First-principles data

AgZn2GaSe4 (I-42m), temperature: 300, mass of: Ag, mass: 63.5 by Boltzmann equation in r2SCAN, with Ag's mass set to 63.5 -> off-diagonal share of the phonon thermal conductivity at 300 K from r2SCAN Boltzmann transport with one atomic species assigned a different mass 4.00 %, 4-phonon to total scattering rate ratio τ_4ph⁻¹/τ_tot⁻¹ for heat-carrying modes with one element's mass rescaled (phonon BTE, r2SCAN, 300 K) 22.0 %, mean free path above which phonons carry half of the heat at 300 K (Boltzmann transport equation, r²SCAN, altered mass for one element) 72.4 nm, BTE-calculated LTC along the a axis at 300 K using r2SCAN with one element assigned a different mass 3.99 W/(m K), κl,b (300 K, BTE, r2SCAN, mass substitution on one element) 3.99 W/(m K), lattice thermal conductivity along the c axis at 300 K (BTE, r2SCAN, one element's mass modified) 3.84 W/(m K)
Cu2BeGeS4 (I-4) by r2SCANh -> calculated band-gap energy 2.1 eV
PrPdGa3 (I-4m2) by DFT (r2SCAN) -> atomic volume 19 Å³ per atom
CrPTe3 (C2/m) by hybrid DFT (HSE06) -> calculated minimum direct energy gap 0.59 eV